Computed values

crystal	symmetry	method	shear modulus [GPa]	Young's modulus [GPa]
PoO₂	Fm3̄m	r²SCAN	83	217
paramelaconite (Cu₄O₃)	-	r²SCAN	23	66
EuHf₁₇(CN₂)₉N₁₇F	P3m1	r²SCAN	33	92
TlBaBiTeO₆	P4/nmm	r²SCAN	23	65
Rh₂AlSn	P4/mmm	r²SCAN	49.8	137
AuScW2O8	C2/c	r²SCAN	48	122
Li₃ThSnAs₃	R3̄m	r2SCAN+rVV10	37	88
BaSr8Mo3O18	P1	r²SCAN	42	112